Calculated properties

Al2PAs (space group R3m), (11-20) surface, 7.9 Å film | PBE | electron affinity 4.41 eV
Al1 In2 N8 Sc4 Y1 (space group C2/m, No. 12) | TPSS | hole mass (harmonic mean over directions) 0.476 m_e